Computed values

a-In–Ga–Zn–O with cation ratio In:Ga:Zn = 2:1:1, Ga atom (with a share of the trapped electrons; neighbours O at 1.96, 2.00, 2.03 and 2.22 Å; nearest metal Ga at 2.48 Å; 1.63 Å from the defect) at an O vacancy holding one H (charge -1; as H on metal; the missing O was bonded to 1 In, 2 Ga and 1 Zn; nearest metals Ga at 1.6 Å, Ga at 1.6 Å, Zn at 2.1 Å, In at 2.1 Å and In at 3.7 Å) | r2SCAN (remark: such values missed their lab check; a learned potential made the glass; it may ionize in a larger cell; metals trap two of the electrons, and in HSE06 such forms are almost never as stable as charge +1) | ⁷¹Ga quadrupolar coupling constant C_Q 18.2 MHz | η (EFG) 0.56
a-In–Ga–Zn–O with cation ratio In:Ga:Zn = 1:3:6, Ga atom (bonded to 4 O; 3.32 Å from the defect) at an O vacancy holding one H (charge -1; as H on metal; the missing O was bonded to 1 Ga and 3 Zn; nearest metals Zn at 1.5 Å, Ga at 1.7 Å, Zn at 2.0 Å, Zn at 2.3 Å and Ga at 3.4 Å) | HSE06 on r²SCAN geometries (remark: such values missed their lab check; a learned potential made the glass; metals trap two of the electrons, and in HSE06 such forms are almost never as stable as charge +1) | ⁷¹Ga quadrupolar coupling constant C_Q -13.0 MHz
a-In–Ga–Zn–O with cation ratio In:Ga:Zn = 2:3:1, Ga atom (bonded to 4 O; 3.73 Å from the defect) at an O vacancy (charge 0; the missing O was bonded to 1 In, 1 Ga and 1 Zn; nearest metals In at 1.8 Å, Ga at 2.0 Å, Zn at 2.2 Å, In at 3.3 Å and In at 3.5 Å) | LAK on r²SCAN geometries (remark: such values missed their lab check; a learned potential made the glass; includes a lasting rearrangement of the glass; the sign means little, as η is near 1) | ⁷¹Ga quadrupolar coupling constant C_Q 12.6 MHz
amorphous GaZnO_x (Ga/Zn = 1/1), Ga atom (bonded to 4 O; 3.90 Å from the defect) at interstitial H (charge -1; as a hydroxyl; nearest metals Zn at 2.2 Å, Zn at 2.3 Å, Ga at 2.4 Å, Ga at 2.5 Å and Zn at 2.6 Å) | HSE06 on r²SCAN geometries (remark: such values missed their lab check; a learned potential made the glass; metals trap two of the electrons; includes a lasting rearrangement of the glass) | ⁷¹Ga quadrupolar coupling constant C_Q 18.4 MHz
amorphous-phase Ga2O3, Ga atom (bonded to 6 O at 1.95 to 2.07 Å), defect-free, quenched sample 7 | LAK on r²SCAN geometries (remark: such values missed their lab check; a learned potential made the glass) | ⁷¹Ga quadrupolar coupling constant C_Q -6.2 MHz
amorphous Ga-Zn oxide (Ga:Zn = 2:1), Ga atom (bonded to 4 O; 3.34 Å from the defect) at an O vacancy (charge 0; the missing O was bonded to 2 Ga and 1 Zn; nearest metals Ga at 1.5 Å, Ga at 1.5 Å, Zn at 2.3 Å, Ga at 2.9 Å and Ga at 3.3 Å) | HSE06 on r²SCAN geometries (remark: such values missed their lab check; a learned potential made the glass) | ⁷¹Ga quadrupolar coupling constant C_Q -14.0 MHz
amorphous In-Ga-Zn oxide (In:Ga:Zn = 4:1:1), Ga atom (bonded to 4 O; 2.38 Å from the defect) at interstitial H (charge -1; as a hydroxyl; nearest metals Ga at 2.4 Å, In at 2.7 Å, In at 2.7 Å, In at 2.9 Å and In at 3.1 Å) | HSE06 on r²SCAN geometries (remark: such values missed their lab check; a learned potential made the glass; metals trap two of the electrons, and in HSE06 such forms are almost never as stable as charge +1; includes a lasting rearrangement of the glass) | ⁷¹Ga quadrupolar coupling constant C_Q 15.2 MHz
a-In–Ga–Zn–O with cation ratio In:Ga:Zn = 5:1:6, Ga atom (bonded to 4 O; 2.55 Å from the defect) at interstitial H (charge +1; as a hydroxyl; nearest metals Zn at 2.4 Å, Ga at 2.5 Å, In at 2.7 Å, In at 2.7 Å and In at 3.0 Å) | HSE06 on r²SCAN geometries (remark: such values missed their lab check; a learned potential made the glass; includes a lasting rearrangement of the glass) | ⁷¹Ga quadrupolar coupling constant C_Q 15.3 MHz
amorphous InGaZnO4 generated with a cooling rate of 3 K/ps, Ga atom (bonded to 4 O; 3.60 Å from the defect) at an O vacancy with one H 2.9 Å away (charge -1; as H on metal; the missing O was bonded to 3 In; the metals nearest to the vacant site are In at 1.9 Å, In at 1.9 Å, In at 2.0 Å, Zn at 2.9 Å and Ga at 3.5 Å) | LAK on r²SCAN geometries (remark: such values missed their lab check; a learned potential made the glass; metals trap two of the electrons, and in HSE06 such forms are almost never as stable as charge +1; includes a lasting rearrangement of the glass) | ⁷¹Ga quadrupolar coupling constant C_Q 15.8 MHz
amorphous InGaO_x (In/Ga = 1/5), Ga atom (bonded to 4 O; 3.42 Å from the defect) at an O vacancy holding one H (charge +1; as H on metal; the missing O was bonded to 3 Ga; nearest metals Ga at 1.9 Å, Ga at 2.2 Å, Ga at 2.5 Å, Ga at 3.4 Å and Ga at 3.4 Å) | HSE06 on r²SCAN geometries (remark: such values missed their lab check; a learned potential made the glass; includes a lasting rearrangement of the glass) | ⁷¹Ga quadrupolar coupling constant C_Q 23.4 MHz
amorphous InGaO_x (In/Ga = 1/2), Ga atom (with a share of the trapped electrons; neighbours O at 1.87, 1.97 and 1.99 Å; nearest metal Ga at 2.67 Å; 1.71 Å from the defect) at an O vacancy (charge 0; the missing O was bonded to 3 Ga; nearest metals Ga at 1.6 Å, Ga at 1.7 Å, Ga at 2.3 Å, Ga at 2.9 Å and Ga at 3.1 Å) | HSE06 on r²SCAN geometries (remark: such values missed their lab check; a learned potential made the glass) | ⁷¹Ga quadrupolar coupling constant C_Q -27.7 MHz | η (EFG) 0.48
a-In–Ga–Zn–O with cation ratio In:Ga:Zn = 1:4:1, Ga atom (bonded to 4 O; 2.44 Å from the defect) at interstitial H (charge -1; as a hydroxyl; nearest metals Ga at 2.4 Å, In at 2.7 Å, Ga at 3.0 Å, Ga at 3.3 Å and Ga at 3.4 Å) | LAK on r²SCAN geometries (remark: such values missed their lab check; a learned potential made the glass; metals trap two of the electrons, and in HSE06 such forms are almost never as stable as charge +1; includes a lasting rearrangement of the glass; the sign means little, as η is near 1) | ⁷¹Ga quadrupolar coupling constant C_Q 13.7 MHz